{"formula": "BaRu2SbP", "sg": "I4mm", "xc": "HSE06 hybrid DFT", "ΔEf [eV/atom]": -0.8}
{"formula": "Rb2CdSi", "sg": "Cmcm, No. 63", "xc": "r2SCAN meta-GGA", "electron effective mass [m₀]": 0.55}
{"formula": "PtPd5", "sg": "C2/m", "xc": "optB88-vdW", "electronic density of states near the Fermi level (within about 0.2 eV) [states/eV per atom]": 2.109}
{"formula": "Mo4AlGeC2", "sg": "P-6m2, No. 187", "case": "(10-10) biaxial strain, ε = -1.2%", "xc": "r²SCAN+rVV10", "electronic density of states near the Fermi level (within about 0.2 eV) [states/eV per atom]": 0.523, "energy difference ΔE with respect to the unstrained lattice [meV/atom]": 4.735, "average in-plane normal stress (+ tensile, − compressive) [GPa]": -4.932}